Calculated properties

Formula  System  Method  Remark  Result
Al2O3 on gallium-terminated (001) GaAs  Ga dangling bond (backed by two As and one O) (charge +1; 0.9 Å into the GaAs from the interface; nearest its centre are Ga at 0.0 Å, O at 1.8 Å and As at 2.4 Å) in a stack  PBEsol on HSE06 geometries  atoms' shifts narrowly missed their lab check; one small model of the interface  initial-state Ga 2p binding-energy shift caused by the defect (one atom 3.6 Å from the defect's centre) 0.34 eV; initial-state O 1s binding-energy shift caused by the defect (one atom 3.7 Å from the defect's centre) 0.24 eV; initial-state O 1s binding-energy shift caused by the defect (one atom 3.8 Å from the defect's centre) 0.23 eV; initial-state Ga 2p binding-energy shift caused by the defect (one atom 3.9 Å from the defect's centre) 0.30 eV; initial-state O 1s binding-energy shift caused by the defect (one atom 3.9 Å from the defect's centre) 0.30 eV; initial-state As 3d binding-energy shift caused by the defect (mean over 2 atoms 4.0 Å from the defect's centre) 0.26 eV
SiO2 on polar-face Al0.25Ga0.75N  Ga dangling bond (backed by three N) with added F (charge 0; 0.2 Å into the Al0.25Ga0.75N from the interface at the metal face (0001) of Al0.25Ga0.75N; nearest its centre are F at 1.0 Å, Ga at 1.0 Å and N at 2.0 Å) in a stack  PBEsol on HSE06 geometries  atoms' shifts narrowly missed their lab check; one small model of the interface  initial-state Ga 2p binding-energy shift caused by the defect (one atom 3.5 Å from the defect's centre) 0.03 eV; initial-state Al 2p binding-energy shift caused by the defect (one atom 3.6 Å from the defect's centre) 0.03 eV; initial-state N 1s binding-energy shift caused by the defect (one atom 3.8 Å from the defect's centre) 0.10 eV; initial-state O 1s binding-energy shift caused by the defect (one atom 3.9 Å from the defect's centre) 0.00 eV; initial-state Al 2p binding-energy shift caused by the defect (one atom 4.0 Å from the defect's centre) 0.16 eV; initial-state Ga 2p binding-energy shift caused by the defect (one atom 4.1 Å from the defect's centre) 0.22 eV
Al2O3 on GaN(0001)  N vacancy with added O (charge +1; 1.5 Å into the GaN from the interface at the Ga face (0001) of GaN; nearest its centre are O at 0.0 Å, Ga at 2.0 Å and Ga at 2.0 Å) in a stack  PBEsol on HSE06 geometries  atoms' shifts narrowly missed their lab check; one small model of the interface; the glass has partly ordered  initial-state Ga 2p binding-energy shift caused by the defect (mean over 3 atoms 2.0 Å from the defect's centre) 0.75 eV; initial-state Ga 2p binding-energy shift caused by the defect (one atom 2.1 Å from the defect's centre) 0.76 eV; initial-state O 1s binding-energy shift caused by the defect (one atom 3.0 Å from the defect's centre) 0.46 eV; initial-state O 1s binding-energy shift caused by the defect (one atom 3.1 Å from the defect's centre) 0.48 eV; initial-state N 1s binding-energy shift caused by the defect (one atom 3.1 Å from the defect's centre) 0.46 eV; initial-state N 1s binding-energy shift caused by the defect (mean over 8 atoms 3.2 Å from the defect's centre) 0.46 eV
amorphous Al2O3 film on amorphous In3GaZn2O8  O vacancy with added 2 H (charge +4; 6.8 Å into the amorphous In3GaZn2O8 from the interface; nearest its centre are O at 1.4 Å, In at 2.0 Å and In at 2.0 Å) in a stack  PBEsol on HSE06 geometries  atoms' shifts narrowly missed their lab check; one small model of the interface; includes a wider rearrangement of the stack; an unsure alignment; the passivant doesn't stay bonded at the defect; the defect has rebonded away from its first site  initial-state Ga 2p binding-energy shift caused by the defect (one atom 5.6 Å from the defect's centre) 0.14 eV